At the r2SCAN meta-GGA level, GdIr$_2$B$_2$ (space group Fddd) shows a formation energy of -0.82 eV/atom.
According to r²SCAN+rVV10, BaZnCl$_4$ (space group I4$_1$/a) has a formation energy of -2.23 eV/atom.
According to r²SCAN+D4, Sb$_2$O$_2$S (space group Pmmn) has a formation energy of -0.97 eV/atom.
According to HSE06 hybrid DFT, Ba$_3$Dy$_2$O$_6$ (space group R$\bar{3}$c) has a formation energy of -3.07 eV/atom.
At the r2SCAN meta-GGA level, La$_{10}$Pb$_5$I$_2$ (space group Cm) shows a formation energy of -0.89 eV/atom.
According to r2SCAN meta-GGA, LaNiGe (space group Pnma) has a formation energy of -0.70 eV/atom.
At the r2SCAN meta-GGA level, A15 Nb$_3$Sb shows a formation energy of -0.36 eV/atom.
According to r2SCAN meta-GGA, VSbO4 (space group P-421m) has a formation energy of -2.08 eV/atom.
According to r²SCAN+D4, YMoBr$_6$ (space group P321) has a formation energy of -1.42 eV/atom.
At the r²SCAN+rVV10 level, CsCaP (space group P4/nmm) shows a formation energy of -1.01 eV/atom.
According to r²SCAN+rVV10, blue bronze K$_3$Mo$_{10}$O$_{30}$ has a formation energy of -2.19 eV/atom.
According to r2SCAN meta-GGA, KAuBi (space group P6$_3$/mmc) has a formation energy of -0.33 eV/atom.
According to r2SCAN meta-GGA, YAu$_8$ (space group P$\bar{3}$1m) has a formation energy of -0.28 eV/atom.
At the r2SCAN meta-GGA level, RbNa$_2$Zn$_3$As$_3$ (space group P6$_3$/mmc) shows a formation energy of -0.55 eV/atom.
According to r²SCAN+D3, HgIBr (space group P42mc) has a formation energy of -0.42 eV/atom.
At the DFT (PBE) level, tetragonal cesium hydrogen difluoride (space group I4/mcm) shows a formation energy of -2.27 eV/atom. In the lab, it shows a formation enthalpy of -904.2 kJ/mol (298 K).
According to r²SCAN+rVV10, AgI$_2$Cl (space group Cm) has a formation energy of -0.25 eV/atom.
At the r2SCAN meta-GGA level, triiron nitride (Fe$_3$N) (space group C222$_1$) shows a formation energy of -0.02 eV/atom.
At the r²SCAN+rVV10 level, NaRhI$_4$ (space group P2/c) shows a formation energy of -0.61 eV/atom.
According to r²SCAN+rVV10, Li2HfBr6 (space group P-31m) has a formation energy of -1.68 eV/atom.
At the r2SCAN meta-GGA level, K2Ta3Se9 (space group Cm) shows a formation energy of -0.94 eV/atom.
At the r2SCAN meta-GGA level, LuNi$_2$Tl (space group Fm$\bar{3}$m) shows a formation energy of -0.20 eV/atom.
According to HSE06 hybrid DFT, Li$_2$IBr (space group P3m1) has a formation energy of -1.52 eV/atom.
According to r2SCAN meta-GGA, tantalum nitride (TaN) (space group I4/mcm) has a formation energy of -0.86 eV/atom. Experiment gives TaN (phase not stated) a formation enthalpy of -58.2 kcal/mol, or -1.26 eV/atom (298 K).
According to r²SCANh, β-sodium ferrite has a formation energy of -1.87 eV/atom. As measured, it has a formation enthalpy of -698.3 kJ/mol, or -1.809 eV/atom (orthorhombic, 298 K).
At the r²SCAN+rVV10 level, yellow-phase RbSnI3 (space group Pnma) shows a formation energy of -1.03 eV/atom.
At the r2SCAN meta-GGA level, Pd$_2$HgSn$_3$ (space group R3m) shows a formation energy of -0.30 eV/atom.
According to DFT (PBE), RaNpO$_3$ (space group Imma) has a formation energy of -2.90 eV/atom.
At the r²SCAN+rVV10 level, CsTaI$_6$ (space group C2/c) shows a formation energy of -0.88 eV/atom.
According to r²SCAN+rVV10, Na$_2$NiF$_4$ (space group Cmmm) has a formation energy of -2.68 eV/atom.
At the r²SCAN+U level, KCoF$_4$ (space group Cmcm) shows a formation energy of -2.53 eV/atom.
According to r²SCAN+rVV10, alpha-NaVO$_2$ has a formation energy of -2.44 eV/atom.